NaPdInF6 [P-31c] was studied in DFT (r2SCAN), where its mean atomic volume equals 14 Å^3/atom. YRh2Al5 [Immm] was studied in DFT (r2SCAN), where its mean atomic volume equals 17 Å^3/atom.